Relaxed structures from a DFT study of a Ge dangling bond (backed by two Si and one Ge) near the interface of SiO2 on relaxed Si0.25Ge0.75(001)

They can include metastable forms and reference structures, such as a clean host or a free molecule. Learned potentials proposed many of the starting structures, and made any amorphous part.

A reaction's end (Ge70H6O73Si66), relaxed in r2SCAN:
215
Lattice="11.2212 0 0 0 11.2212 0 0.0683 0.5976 30.4881" pbc="T T T"
O 10.561 5.579 0.095
O 11.134 0.314 0.347
O 3.572 11.121 0.434
Ge 6.673 1.171 0.493
Ge 1.666 7.423 0.47
O 5.371 9.296 0.456
Si 4.794 4.817 0.7
Si 6.681 6.377 0.714
Si 0.969 1.484 0.798
Si 10.08 10.369 0.817
Si 9.636 4.496 0.882
Si 5.883 8.366 1.709
Si 2.759 0.374 1.81
Ge 5.667 2.934 1.917
Ge 2.904 5.814 1.857
Ge 8.341 0.184 2.022
Ge 0.097 8.641 1.95
Ge 11.054 3.037 2.094
Ge 8.307 5.745 2.315
Ge 4.172 1.6 3.318
Ge 1.457 4.405 3.321
Ge 4.296 7.26 3.274
Ge 7.046 9.817 3.314
Ge 1.579 10.023 3.305
Ge 9.859 7.268 3.411
Ge 9.711 1.596 3.505
Ge 7.008 4.188 3.579
Ge 0.035 0.134 4.737
Si 2.828 3.002 4.745
Si 2.912 8.619 4.734
Ge 5.584 11.302 4.679
Ge 5.564 5.742 4.783
Ge 0.028 5.78 4.766
Si 8.476 8.608 4.816
Si 8.434 2.936 4.977
Ge 1.437 1.592 6.123
Ge 1.47 7.218 6.113
Ge 7.059 7.165 6.135
Si 4.227 9.968 6.148
Ge 6.995 1.482 6.179
Si 4.172 4.358 6.166
Si 9.855 4.377 6.192
Si 9.854 9.976 6.162
Ge 2.842 0.151 7.538
Ge 5.586 2.953 7.543
Ge 5.629 8.589 7.533
Ge 0.025 2.979 7.556
Ge 2.814 5.766 7.554
Ge 8.455 5.761 7.571
Ge 0.025 8.589 7.551
Ge 8.459 11.339 7.572
Ge 4.201 1.573 9.004
Ge 9.845 1.567 8.98
Ge 7.047 4.326 8.975
Ge 1.425 4.359 8.995
Ge 4.217 7.189 8.966
Ge 9.827 7.194 9
Ge 7.048 9.948 8.992
Ge 1.45 9.964 8.993
Si 2.826 2.987 10.381
Si 8.477 2.964 10.366
Ge 5.601 5.742 10.364
Ge 11.208 5.74 10.404
Si 2.853 8.576 10.385
Si 8.428 8.584 10.389
Ge 5.635 11.371 10.4
Ge 11.24 11.362 10.409
Si 4.187 4.36 11.745
Si 9.799 9.955 11.745
Ge 1.46 1.595 11.788
Ge 7.098 1.596 11.769
Si 9.816 4.32 11.777
Ge 1.443 7.156 11.764
Ge 7.02 7.173 11.755
Si 4.234 9.95 11.75
Ge 5.645 3.046 13.104
Ge 8.404 5.713 13.135
Ge 11.177 8.547 13.105
Ge 2.906 11.374 13.145
Ge 11.24 2.991 13.21
Ge 2.816 5.708 13.206
Ge 5.582 8.557 13.183
Ge 8.484 11.365 13.19
Ge 1.384 9.971 14.44
Ge 4.375 1.591 14.534
Ge 9.847 1.599 14.649
Ge 6.926 4.475 14.641
Ge 9.802 7.084 14.552
Ge 4.127 7.183 14.637
Ge 7.085 9.903 14.572
Ge 1.461 4.302 14.725
Si 8.319 3.002 15.908
Si 2.646 8.582 15.923
Si 2.967 2.847 16.015
Si 8.506 8.534 15.953
Ge 5.742 11.332 15.986
Ge 0.108 11.366 16.005
Ge 11.195 5.785 16.125
Ge 5.55 5.947 16.17
Si 2.115 0.886 17.134
Si 10.319 9.507 17.131
Ge 3.764 10.338 17.062
Si 7.213 1.506 17.314
Si 0.826 7.798 17.267
Si 4.303 4.295 17.429
Ge 9.614 4.281 17.455
Si 7.006 7.478 17.469
H 0.932 4.209 17.634
H 10.332 3.068 18.076
O 1.421 3.512 18.1
O 8.454 0.876 18.233
Si 5.62 2.669 18.546
H 0.724 2.95 18.467
O 7.625 6.422 18.529
O 6.443 8.679 18.463
H 3.98 9.99 18.531
O 3.382 5.021 18.616
O 9.888 9.912 18.674
O 1.912 0.99 18.795
O 1.063 7.637 18.903
O 4.436 1.639 19.032
Si 8.8 5.61 19.27
Si 9.023 11.091 19.373
O 9.951 6.653 19.74
Si 3.028 1.592 19.821
Si 2.363 4.56 19.82
O 0.853 5.188 19.802
O 6.4 3.172 19.873
Si 0.329 6.702 20.01
Si 6.638 9.234 19.984
O 7.711 10.44 20.067
O 2.51 3.027 20.309
O 10.008 0.631 20.441
O 8.164 4.923 20.598
O 5.219 9.773 20.577
Si 6.736 4.262 21.003
O 5.538 5.337 21.029
O 7.149 8.053 20.995
O 3.285 0.756 21.156
O 2.903 5.296 21.168
O 4.101 7.536 21.278
O 0.62 7.261 21.492
Si 4.226 5.986 21.704
Si 4.465 9.008 21.808
Si 10.585 11.478 21.926
O 10.048 9.974 22.157
O 0.976 11.437 22.171
O 3.131 9.739 22.34
O 6.869 3.468 22.389
Si 2.576 11.269 22.405
Si 6.968 7.988 22.61
O 9.944 1.271 23.003
O 5.602 8.811 22.977
O 6.899 6.459 23.125
Si 0.525 6.968 23.074
O 4.253 5.828 23.319
O 11.011 5.56 23.37
O 8.214 8.608 23.378
Si 9.695 9.174 23.505
O 3.096 0.654 23.813
O 1.966 7.006 23.777
O 10.836 8.09 23.784
Si 6.591 3.04 23.914
O 5.209 2.226 24.064
Si 9.36 1.984 24.33
O 9.853 3.499 24.303
O 7.747 2.001 24.354
Si 3.225 6.3 24.479
Si 10.139 5.033 24.623
Si 7.176 5.926 24.639
O 6.59 4.417 24.791
O 8.776 5.873 24.834
O 9.633 10.148 24.758
Si 4.09 1.383 24.867
O 2.79 5.008 25.331
O 3.928 7.382 25.449
O 9.87 1.276 25.698
O 3.195 2.436 25.692
O 6.522 6.993 25.681
O 4.772 11.582 25.942
O 10.981 5.152 25.992
Si 10.235 10.949 25.985
O 0.625 10.775 26.095
Si 3.22 3.88 26.392
Si 5.196 7.594 26.429
O 5.232 9.16 26.86
O 4.662 4.201 27.046
Si 4.518 10.583 27.206
O 9.587 10.335 27.34
O 2.911 10.432 27.362
Si 1.43 11.029 27.485
O 2.194 3.853 27.617
Si 10.735 5.083 27.578
O 1.331 1.383 27.792
O 5.028 6.717 27.783
O 9.231 5.588 27.931
O 10.946 3.563 28.14
Si 5.245 5.163 28.199
O 6.805 4.751 28.324
O 0.582 6.1 28.266
Si 1.182 2.871 28.376
O 5.044 11.166 28.645
Si 10.3 9.767 28.677
O 0.64 10.237 28.659
O 10.338 8.166 28.843
Si 8.075 5.43 29.047
Si 0.171 7.091 29.485
O 4.519 4.962 29.632
H 7.431 2.318 29.738
O 7.537 6.83 29.72
O 1.566 2.838 29.939
O 9.49 10.391 29.923
O 8.674 4.476 30.234
Si 5.099 11.338 30.28
H 2.742 9.044 30.437

A reaction's end (Ge70H6O73Si66), relaxed in r2SCAN:
215
Lattice="11.2212 0 0 0 11.2212 0 0.0683 0.5976 30.4881" pbc="T T T"
O 10.593 5.546 0.099
O 11.144 0.319 0.348
O 3.578 11.126 0.437
Ge 6.68 1.175 0.498
Ge 1.679 7.421 0.477
O 5.376 9.3 0.457
Si 4.801 4.819 0.71
Si 6.686 6.381 0.718
Si 0.976 1.488 0.813
Si 10.088 10.375 0.821
Si 9.642 4.488 0.887
Si 5.888 8.371 1.712
Si 2.768 0.378 1.817
Ge 5.677 2.937 1.925
Ge 2.913 5.814 1.866
Ge 8.349 0.188 2.028
Ge 0.106 8.645 1.952
Ge 11.054 3.034 2.11
Ge 8.318 5.751 2.314
Ge 4.18 1.605 3.325
Ge 1.462 4.408 3.327
Ge 4.305 7.264 3.28
Ge 7.052 9.82 3.317
Ge 1.587 10.026 3.309
Ge 9.868 7.273 3.413
Ge 9.714 1.594 3.518
Ge 7.02 4.194 3.583
Ge 0.043 0.135 4.742
Si 2.92 8.623 4.739
Ge 5.593 11.307 4.685
Si 2.834 3.007 4.751
Ge 5.575 5.746 4.785
Ge 0.036 5.787 4.771
Si 8.484 8.613 4.818
Si 8.442 2.942 4.985
Ge 1.443 1.596 6.128
Ge 1.478 7.225 6.119
Ge 7.069 7.169 6.137
Ge 7.001 1.489 6.186
Si 4.181 4.365 6.168
Si 9.866 4.383 6.197
Si 4.235 9.974 6.151
Si 9.861 9.98 6.166
Ge 2.851 0.159 7.541
Ge 5.593 2.961 7.549
Ge 5.639 8.595 7.534
Ge 0.035 2.985 7.563
Ge 2.826 5.774 7.558
Ge 8.464 5.767 7.574
Ge 0.034 8.596 7.555
Ge 8.468 11.346 7.576
Ge 4.208 1.58 9.008
Ge 9.846 1.578 8.987
Ge 7.054 4.335 8.979
Ge 1.443 4.361 8.998
Ge 4.229 7.198 8.97
Ge 9.837 7.198 9
Ge 1.458 9.976 8.995
Ge 7.057 9.953 8.993
Si 2.847 2.997 10.395
Si 8.474 2.972 10.376
Ge 11.221 5.741 10.397
Ge 5.613 5.754 10.372
Si 2.862 8.587 10.385
Si 8.439 8.59 10.388
Ge 0.028 11.379 10.409
Ge 5.643 11.378 10.398
Si 9.81 9.966 11.734
Ge 1.466 1.614 11.795
Ge 7.089 1.601 11.781
Si 9.825 4.331 11.772
Si 4.213 4.37 11.764
Ge 1.456 7.156 11.75
Ge 7.033 7.183 11.762
Si 4.241 9.965 11.751
Ge 5.657 3.053 13.149
Ge 8.43 5.728 13.137
Ge 11.188 8.548 13.075
Ge 2.91 11.389 13.147
Ge 11.244 3.013 13.214
Ge 2.826 5.717 13.205
Ge 5.591 8.574 13.181
Ge 8.489 11.37 13.18
Ge 1.393 9.959 14.41
Ge 9.842 7.096 14.541
Ge 4.343 1.613 14.573
Ge 9.853 1.6 14.632
Ge 4.144 7.191 14.63
Ge 7.086 9.925 14.571
Ge 1.447 4.343 14.733
Ge 7.002 4.461 14.667
Si 8.515 8.535 15.919
Si 2.671 8.604 15.91
Ge 0.093 11.35 15.944
Si 2.886 2.873 16.042
Si 8.416 3.006 15.97
Ge 5.751 11.364 15.989
Ge 11.243 5.835 16.134
Ge 5.574 5.921 16.129
Ge 3.759 10.387 17.026
Si 2.028 0.88 17.129
Si 10.316 9.521 17.098
Si 0.843 7.852 17.248
Si 7.208 1.543 17.33
Si 4.279 4.3 17.369
Si 7.075 7.384 17.413
Ge 9.884 4.21 17.48
O 11.04 2.897 17.932
O 8.403 0.893 18.283
O 7.777 6.263 18.358
Si 5.564 2.681 18.536
O 3.332 5.089 18.506
O 6.502 8.53 18.458
H 3.978 10.019 18.491
O 9.897 9.941 18.641
O 1.874 0.808 18.795
H 0.149 2.993 18.832
O 1.035 7.736 18.903
O 4.377 1.643 19.01
Si 8.893 5.518 19.257
Si 9.008 11.079 19.368
O 0.907 5.246 19.621
Si 2.931 1.606 19.727
Si 2.396 4.643 19.748
O 2.249 3.059 19.833
O 9.959 6.633 19.783
O 6.276 3.206 19.896
Si 6.659 9.15 19.949
Si 0.341 6.73 19.964
O 7.715 10.366 20.043
O 9.964 0.611 20.465
O 5.213 9.687 20.485
O 8.151 4.889 20.561
H 10.41 3.128 21.036
Si 6.708 4.289 20.995
O 5.566 5.433 21.035
O 7.144 7.997 20.999
O 3.174 1.034 21.203
O 2.974 5.122 21.168
O 3.949 7.516 21.265
H 10.89 3.562 21.399
O 0.691 7.152 21.479
Si 4.212 5.984 21.706
Si 4.413 8.995 21.724
Si 10.55 11.45 21.939
O 10.059 9.928 22.149
O 3.126 9.844 22.182
O 0.939 11.456 22.187
O 6.83 3.507 22.391
Si 2.549 11.354 22.377
Si 6.928 7.988 22.609
O 5.526 8.777 22.911
O 9.876 1.204 23.032
Si 0.511 6.895 23.062
O 6.894 6.472 23.157
O 4.22 5.833 23.315
O 11.039 5.468 23.372
O 8.134 8.685 23.38
Si 9.662 9.133 23.486
O 10.735 7.972 23.71
O 3.085 0.641 23.819
O 1.931 7.003 23.811
Si 6.555 3.058 23.913
O 5.173 2.244 24.059
Si 9.313 1.944 24.35
O 9.856 3.443 24.339
O 7.702 2.011 24.35
Si 3.21 6.306 24.493
Si 10.143 4.982 24.632
Si 7.178 5.924 24.66
O 6.564 4.425 24.805
O 8.781 5.834 24.821
O 9.693 10.068 24.766
Si 4.072 1.383 24.872
O 2.795 5.008 25.345
O 3.938 7.386 25.443
O 9.791 1.214 25.715
O 3.175 2.432 25.701
O 6.537 6.995 25.707
O 4.764 11.584 25.941
O 10.981 5.132 25.998
Si 10.229 10.906 25.996
O 0.623 10.798 26.113
Si 3.217 3.875 26.407
Si 5.198 7.595 26.439
O 5.227 9.162 26.866
O 4.66 4.187 27.059
Si 4.515 10.588 27.212
O 9.585 10.28 27.344
O 2.908 10.439 27.371
Si 1.427 11.035 27.505
O 2.191 3.856 27.629
Si 10.737 5.083 27.587
O 1.332 1.386 27.827
O 5.013 6.71 27.784
O 9.232 5.59 27.933
O 10.946 3.566 28.16
Si 5.243 5.158 28.206
O 6.807 4.757 28.323
O 0.586 6.107 28.258
Si 1.183 2.878 28.401
O 5.047 11.172 28.647
Si 10.3 9.749 28.695
O 0.639 10.226 28.667
O 10.338 8.153 28.884
Si 8.076 5.434 29.051
Si 0.187 7.08 29.499
O 4.524 4.959 29.642
H 7.436 2.32 29.741
O 7.538 6.834 29.721
O 9.492 10.4 29.928
O 1.572 2.855 29.961
O 8.674 4.479 30.237
Si 5.105 11.343 30.285
H 2.751 9.041 30.434

A reaction's end (Ge70H6O73Si66), relaxed in HSE06:
215
Lattice="11.2212 0 0 0 11.2212 0 0.0683 0.5976 30.4881" pbc="T T T"
O 10.585 5.556 0.128
O 11.145 0.314 0.374
Ge 6.684 1.173 0.502
Ge 1.679 7.418 0.494
O 5.382 9.298 0.464
O 3.589 11.12 0.459
Si 4.805 4.83 0.734
Si 6.689 6.383 0.748
Si 0.976 1.484 0.818
Si 10.091 10.37 0.835
Si 9.639 4.494 0.91
Si 5.888 8.375 1.724
Si 2.77 0.381 1.825
Ge 5.681 2.936 1.93
Ge 2.914 5.819 1.887
Ge 8.349 0.189 2.035
Ge 0.111 8.644 1.968
Ge 11.061 3.037 2.12
Ge 8.321 5.756 2.342
Ge 4.18 1.612 3.333
Ge 1.466 4.409 3.341
Ge 4.306 7.273 3.291
Ge 7.055 9.823 3.328
Ge 1.59 10.032 3.319
Ge 9.873 7.28 3.431
Ge 9.714 1.597 3.524
Ge 7.019 4.191 3.594
Ge 0.045 0.14 4.748
Si 2.925 8.632 4.75
Ge 5.594 11.312 4.688
Si 2.838 3.013 4.763
Ge 0.04 5.79 4.782
Ge 5.577 5.752 4.79
Si 8.486 8.619 4.831
Si 8.445 2.944 4.995
Ge 1.445 1.601 6.134
Ge 1.483 7.231 6.126
Ge 7.071 7.172 6.143
Ge 7.002 1.491 6.192
Si 4.184 4.372 6.174
Si 9.868 4.387 6.204
Si 4.239 9.981 6.159
Si 9.865 9.988 6.173
Ge 2.855 0.165 7.545
Ge 5.643 8.601 7.537
Ge 0.038 2.991 7.568
Ge 5.597 2.969 7.552
Ge 2.831 5.781 7.563
Ge 8.469 5.772 7.578
Ge 0.037 8.603 7.56
Ge 8.472 11.352 7.581
Ge 4.211 1.588 9.012
Ge 9.85 1.585 8.991
Ge 7.059 4.341 8.982
Ge 1.448 4.368 9.003
Ge 4.232 7.207 8.975
Ge 9.84 7.205 9.005
Ge 1.462 9.983 9
Ge 7.062 9.957 8.997
Si 2.852 3.005 10.399
Si 8.479 2.98 10.378
Ge 11.227 5.75 10.399
Ge 5.619 5.763 10.373
Si 2.866 8.596 10.388
Si 8.443 8.595 10.392
Ge 0.034 11.387 10.412
Ge 5.646 11.384 10.398
Si 9.815 9.971 11.732
Ge 1.471 1.622 11.799
Ge 7.091 1.607 11.778
Si 9.832 4.339 11.769
Si 4.22 4.379 11.762
Ge 1.463 7.167 11.753
Ge 7.037 7.19 11.768
Si 4.245 9.972 11.751
Ge 5.665 3.062 13.146
Ge 8.439 5.734 13.134
Ge 11.191 8.557 13.077
Ge 2.917 11.395 13.149
Ge 11.249 3.025 13.214
Ge 2.838 5.728 13.201
Ge 5.591 8.583 13.185
Ge 8.492 11.375 13.171
Ge 1.401 9.965 14.413
Ge 9.844 7.109 14.541
Ge 4.348 1.622 14.572
Ge 9.844 1.611 14.622
Ge 4.149 7.199 14.64
Ge 7.091 9.937 14.568
Ge 1.452 4.366 14.724
Ge 7.015 4.461 14.66
Si 8.514 8.546 15.915
Si 2.666 8.608 15.922
Ge 0.092 11.365 15.933
Si 2.891 2.892 16.032
Si 8.434 3.024 15.977
Ge 5.765 11.384 15.99
Ge 11.241 5.844 16.128
Ge 5.604 5.923 16.116
Ge 3.774 10.392 17.02
Si 2.048 0.882 17.105
Si 10.314 9.534 17.086
Si 7.226 1.56 17.344
Si 4.319 4.293 17.344
Si 0.827 7.866 17.259
Si 7.103 7.371 17.415
Ge 9.924 4.207 17.462
H 10.973 3.153 17.858
O 8.422 0.92 18.306
O 7.844 6.274 18.335
Si 5.553 2.667 18.533
O 3.423 5.094 18.504
O 6.497 8.502 18.455
H 3.975 10.041 18.492
O 9.895 9.957 18.628
O 1.849 0.838 18.766
O 0.986 7.78 18.915
O 4.35 1.626 18.953
Si 8.922 5.463 19.238
Si 8.995 11.067 19.37
O 0.995 5.296 19.54
Si 2.917 1.622 19.696
Si 2.455 4.668 19.721
O 2.26 3.086 19.793
O 9.979 6.564 19.802
O 6.161 3.198 19.933
Si 6.646 9.132 19.939
Si 0.352 6.719 19.963
O 7.696 10.353 20.014
H 0.121 3.279 20.314
O 9.935 0.596 20.488
H 10.017 2.587 20.545
O 8.086 4.861 20.488
O 5.201 9.672 20.461
O 10.484 3.407 20.724
Si 6.672 4.288 20.989
O 7.136 8.006 21.007
O 5.566 5.46 21.072
O 3.153 1.061 21.175
O 2.997 5.116 21.159
O 3.932 7.527 21.287
O 0.705 7.108 21.485
Si 4.204 5.998 21.726
Si 4.407 9.009 21.717
Si 10.553 11.448 21.963
O 3.132 9.878 22.165
O 10.082 9.926 22.166
O 0.941 11.474 22.179
O 6.829 3.511 22.384
Si 2.551 11.382 22.363
Si 6.919 8.013 22.613
O 5.52 8.808 22.901
O 9.875 1.195 23.05
Si 0.502 6.865 23.066
O 6.887 6.508 23.177
O 4.189 5.846 23.33
O 11.051 5.442 23.401
O 8.119 8.729 23.37
Si 9.659 9.12 23.488
O 10.696 7.93 23.68
O 3.087 0.67 23.801
O 1.907 7.014 23.838
Si 6.558 3.066 23.904
O 5.193 2.227 24.053
O 7.715 2.038 24.348
Si 9.32 1.939 24.369
O 9.9 3.417 24.408
Si 3.192 6.322 24.514
Si 10.147 4.969 24.651
Si 7.171 5.926 24.664
O 6.539 4.435 24.789
O 8.769 5.799 24.815
O 9.715 10.021 24.787
Si 4.078 1.392 24.866
O 2.794 5.03 25.377
O 3.937 7.399 25.453
O 9.76 1.174 25.725
O 3.199 2.458 25.69
O 6.535 6.992 25.72
O 4.742 11.584 25.943
O 10.963 5.164 26.023
Si 10.221 10.879 26.011
O 0.615 10.79 26.128
Si 3.221 3.886 26.42
Si 5.198 7.601 26.445
O 5.226 9.168 26.869
O 4.654 4.2 27.09
Si 4.507 10.589 27.216
O 9.581 10.258 27.36
O 2.903 10.434 27.382
Si 1.423 11.029 27.513
O 2.188 3.841 27.633
Si 10.728 5.082 27.607
O 1.331 1.379 27.827
O 5.015 6.722 27.791
O 9.228 5.585 27.968
O 10.943 3.558 28.154
Si 5.24 5.176 28.229
O 0.581 6.091 28.291
Si 1.176 2.868 28.398
O 6.799 4.766 28.355
Si 10.302 9.741 28.709
O 0.637 10.224 28.677
O 5.038 11.169 28.654
O 10.346 8.149 28.899
Si 8.071 5.437 29.081
Si 0.184 7.073 29.52
H 7.439 2.321 29.744
O 4.522 4.994 29.664
O 7.535 6.834 29.753
O 9.501 10.393 29.942
O 1.557 2.843 29.959
O 8.669 4.483 30.266
Si 5.105 11.337 30.291
H 2.751 9.034 30.441

A reaction's end (Ge70H6O73Si66), relaxed in HSE06:
215
Lattice="11.2212 0 0 0 11.2212 0 0.0683 0.5976 30.4881" pbc="T T T"
O 10.542 5.579 0.108
O 11.129 0.3 0.368
Ge 6.669 1.164 0.5
Ge 1.657 7.411 0.482
O 5.372 9.285 0.46
O 3.576 11.105 0.458
Si 4.791 4.816 0.726
Si 6.677 6.368 0.738
Si 0.964 1.469 0.804
Si 10.077 10.356 0.829
Si 9.628 4.494 0.898
Si 5.877 8.361 1.717
Si 2.753 0.367 1.821
Ge 5.663 2.925 1.928
Ge 2.897 5.809 1.873
Ge 8.335 0.177 2.028
Ge 0.094 8.632 1.964
Ge 11.053 3.032 2.1
Ge 8.304 5.741 2.337
Ge 4.164 1.599 3.329
Ge 1.454 4.398 3.332
Ge 4.29 7.26 3.282
Ge 7.042 9.81 3.321
Ge 1.574 10.019 3.315
Ge 9.855 7.267 3.425
Ge 9.704 1.591 3.509
Ge 7.001 4.178 3.591
Ge 0.028 0.13 4.74
Si 2.909 8.618 4.743
Ge 5.578 11.297 4.681
Si 2.822 3.001 4.756
Ge 5.559 5.739 4.785
Ge 0.023 5.775 4.774
Si 8.47 8.606 4.826
Si 8.431 2.93 4.986
Ge 1.428 1.589 6.128
Ge 1.466 7.216 6.118
Ge 7.053 7.16 6.138
Ge 6.987 1.476 6.183
Si 4.166 4.358 6.169
Si 9.851 4.373 6.196
Si 4.222 9.967 6.152
Si 9.848 9.976 6.165
Ge 2.838 0.151 7.538
Ge 5.58 2.952 7.543
Ge 5.624 8.587 7.533
Ge 0.019 2.976 7.561
Ge 2.81 5.766 7.558
Ge 8.451 5.758 7.571
Ge 0.019 8.588 7.552
Ge 8.454 11.337 7.576
Ge 4.195 1.573 9.005
Ge 9.833 1.569 8.985
Ge 7.041 4.325 8.973
Ge 1.425 4.353 8.997
Ge 4.212 7.192 8.968
Ge 9.821 7.192 8.999
Ge 7.042 9.944 8.993
Ge 1.445 9.966 8.991
Si 2.828 2.987 10.389
Si 8.461 2.964 10.37
Ge 5.599 5.744 10.362
Ge 11.204 5.735 10.397
Si 2.848 8.582 10.383
Si 8.422 8.58 10.388
Ge 5.628 11.37 10.397
Ge 11.235 11.365 10.404
Si 4.196 4.363 11.748
Ge 1.441 7.156 11.747
Si 4.226 9.956 11.75
Si 9.795 9.954 11.731
Ge 1.452 1.597 11.787
Ge 7.078 1.595 11.775
Si 9.805 4.323 11.767
Ge 7.014 7.172 11.758
Ge 5.636 3.045 13.13
Ge 8.406 5.716 13.134
Ge 11.168 8.538 13.08
Ge 2.897 11.379 13.148
Ge 11.229 3 13.197
Ge 2.818 5.715 13.187
Ge 5.574 8.563 13.181
Ge 8.478 11.363 13.173
Ge 1.374 9.953 14.414
Ge 9.816 7.083 14.545
Ge 4.338 1.604 14.565
Ge 9.838 1.593 14.629
Ge 4.122 7.186 14.636
Ge 7.077 9.913 14.563
Ge 1.443 4.332 14.694
Ge 6.96 4.457 14.657
Si 8.361 2.985 15.944
Si 8.506 8.534 15.921
Si 2.639 8.591 15.914
Ge 0.087 11.352 15.949
Si 2.904 2.883 16.031
Ge 5.733 11.348 15.975
Ge 11.211 5.793 16.121
Ge 5.562 5.93 16.145
Ge 3.743 10.376 17.019
Si 2.038 0.889 17.116
Si 10.31 9.515 17.099
Si 0.813 7.818 17.248
Si 7.188 1.515 17.324
Si 4.293 4.302 17.408
Si 7.064 7.404 17.425
Ge 9.783 4.188 17.474
H 1.56 4.38 17.506
H 1.198 3.75 17.69
O 10.771 2.773 18.022
O 8.367 0.859 18.283
O 7.765 6.301 18.386
Si 5.568 2.667 18.534
O 6.496 8.554 18.464
H 3.966 10.02 18.488
O 3.41 5.059 18.617
O 9.889 9.939 18.638
O 1.873 0.848 18.778
O 1.019 7.688 18.897
O 4.373 1.639 18.99
H 10.913 2.748 18.971
Si 8.871 5.521 19.258
Si 9.003 11.073 19.371
Si 2.943 1.595 19.733
O 0.937 5.231 19.735
Si 2.426 4.624 19.835
O 9.966 6.591 19.794
O 2.287 3.043 19.94
O 6.27 3.19 19.897
Si 0.343 6.713 19.996
Si 6.658 9.153 19.962
O 7.725 10.356 20.067
O 9.973 0.618 20.451
O 5.215 9.685 20.498
O 8.152 4.857 20.553
Si 6.716 4.255 21.003
O 7.141 7.995 21.004
O 5.582 5.398 21.087
O 3.212 0.963 21.177
O 2.996 5.119 21.249
O 3.996 7.504 21.298
O 0.663 7.202 21.497
Si 4.435 8.991 21.747
Si 4.242 5.977 21.759
Si 10.572 11.475 21.928
O 3.14 9.82 22.218
O 10.06 9.97 22.169
O 0.962 11.455 22.164
O 6.862 3.46 22.385
Si 2.568 11.335 22.375
Si 6.946 7.991 22.614
O 5.559 8.797 22.925
O 9.933 1.264 23.007
Si 0.511 6.939 23.081
O 6.902 6.48 23.166
O 11.01 5.53 23.39
O 4.245 5.858 23.369
O 8.168 8.669 23.368
Si 9.672 9.166 23.501
O 10.779 8.044 23.747
O 3.097 0.65 23.808
O 1.938 7.007 23.814
Si 6.588 3.032 23.911
O 5.218 2.202 24.06
Si 9.358 1.97 24.339
O 9.868 3.477 24.331
O 7.747 2.005 24.354
Si 3.204 6.317 24.521
Si 10.133 5.014 24.645
Si 7.166 5.918 24.664
O 6.576 4.409 24.784
O 9.644 10.106 24.776
Si 4.09 1.377 24.866
O 8.764 5.844 24.85
O 2.782 5.017 25.361
O 3.909 7.395 25.488
O 9.854 1.243 25.698
O 3.21 2.451 25.678
O 6.505 6.976 25.709
O 4.751 11.576 25.95
O 10.964 5.15 26.013
Si 10.23 10.924 25.997
O 0.618 10.759 26.106
Si 3.219 3.878 26.407
Si 5.188 7.593 26.458
O 5.232 9.161 26.875
O 4.65 4.208 27.072
Si 4.509 10.58 27.218
O 9.583 10.321 27.352
O 2.904 10.419 27.371
Si 1.424 11.014 27.492
O 2.189 3.828 27.622
Si 10.723 5.067 27.598
O 1.327 1.368 27.788
O 5.021 6.719 27.808
O 9.221 5.566 27.956
O 10.942 3.543 28.14
Si 5.236 5.166 28.226
O 6.793 4.749 28.349
O 0.57 6.079 28.287
Si 1.174 2.85 28.379
Si 10.298 9.754 28.687
O 0.635 10.227 28.665
O 5.029 11.163 28.656
O 10.342 8.155 28.843
Si 8.065 5.421 29.073
Si 0.161 7.078 29.498
H 7.42 2.312 29.74
O 4.513 4.97 29.657
O 7.528 6.817 29.745
O 1.553 2.812 29.939
O 9.494 10.375 29.934
O 8.663 4.467 30.257
Si 5.094 11.327 30.293
H 2.731 9.027 30.434
